Simulation summary

SnCu₃ (P6₃/mmc, #194), -3% (0001) biaxial strain, out-of-plane dimension fixed by DFT-LDA (remark: doubtful) -> strain energy E_s 25.54 meV/atom
Ge₃Si (C2/m, #12), +1% uniaxial strain parallel to [001] by DFT-LDA -> strain energy E_s 0.931 meV/atom, axial stress under uniaxial loading (tensile positive) 1.387 GPa
TiSrO₃ (P4mm, #99), +1.6% (001) biaxial strain, out-of-plane dimension fixed by MACE-MPA-0 (machine-learned potential) -> strain energy E_s 7.634 meV/atom, mean in-plane stress σ_∥ (positive = tensile) 5.936 GPa
MoWSe₄ (P6̄m2, #187), -1.5% uniaxial strain parallel to [0001] by DFT-LDA -> strain energy E_s 1.036 meV/atom, axial stress under uniaxial loading (tensile positive) -0.930 GPa
Ge₃Si₃N₈ (Pm, #6), -0.75% uniaxial strain parallel to [010] by DFT (PBEsol) -> strain energy E_s 0.984 meV/atom, axial stress under uniaxial loading (tensile positive) -3.423 GPa
Pb2ZrGeO6 (Amm2), -3.6% biaxial strain in the (100) plane by PET-MAD-S 1.6 (machine-learned potential) -> strain energy E_s 17.06 meV/atom, mean in-plane stress σ_∥ (positive = tensile) -5.907 GPa
rock-salt NaH, +1% (001) biaxial strain by DFT (PBEsol) -> strain energy E_s 0.396 meV/atom, mean in-plane stress σ_∥ (positive = tensile) 0.492 GPa
SnCu₂Ag (Amm2, #38), +2% (100) biaxial strain by SevenNet-0 (machine-learned potential) -> strain energy E_s 2.327 meV/atom, mean in-plane stress σ_∥ (positive = tensile) 1.100 GPa
TaNbCN (P4/mmm), +2.4% biaxial strain in the (001) plane by MACE-MPA-0 (machine-learned potential) -> strain energy E_s 27.21 meV/atom, mean in-plane stress σ_∥ (positive = tensile) 15.51 GPa
Si₃Sn (P4̄m2, #115), -1.6% (001) biaxial strain by r2SCAN meta-GGA -> strain energy E_s 5.506 meV/atom, mean in-plane stress σ_∥ (positive = tensile) -2.405 GPa
Ti₂HfBa₃O₉ (Cm, #8), -0.75% (001) biaxial strain by DFT (PBEsol) -> strain energy E_s 1.649 meV/atom, mean in-plane stress σ_∥ (positive = tensile) -2.551 GPa
cubic SnBaO₃ (Pm3̄m, #221), -0.5% uniaxial strain parallel to [111] by DFT (PBEsol) -> strain energy E_s 0.314 meV/atom, axial stress under uniaxial loading (tensile positive) -1.232 GPa